{"formula": "PtZrS₄", "sg": "C2/m", "xc": "BEEF-vdW", "remark": "doubtful: it relaxed to a cell whose proportions differ from the given one's by over 8%", "volume [Å³ per atom]": 23}
{"formula": "cubic HfO2", "sg": "Fm-3m", "xc": "LAK", "remark": "doubtful: it includes the strain energy of another functional's geometry", "energy relative to the Pca21 structure [meV/atom]": 72.92}
{"formula": "ZnLaSi", "sg": "P6̄m2", "case": "(0001) plane strained biaxially by +3%", "xc": "r2SCAN-L", "density of states within about 0.2 eV of the Fermi level [states/eV per atom]": 0.685, "mean Fermi velocity [10⁵ m/s]": 3.317, "energy relative to the unstrained cell [meV/atom]": 20.43, "mean in-plane stress, positive in tension [GPa]": 5.129}
{"formula": "Sb₃GaAlN₅", "sg": "R3m", "xc": "GGA-PBEsol", "remark": "doubtful: two programs disagree under PBEsol", "formation energy [eV per atom]": 0.1}
{"formula": "Zr₂SSeTe₂", "sg": "R3m", "xc": "HSE06", "theoretical band gap [eV]": 0.8}
{"formula": "Ga₅InB₂N₈", "sg": "R3m", "xc": "HISS+SOC", "volume [Å³ per atom]": 10}
{"formula": "Zn₂CaP₂", "sg": "P3̄m1", "xc": "GGA-PBEsol", "theoretical smallest direct gap [eV]": 1.020}
{"formula": "ZnNa₂O₂", "sg": "Ibam", "xc": "SevenNet-0 (machine-learned potential)", "volume [Å³ per atom]": 14}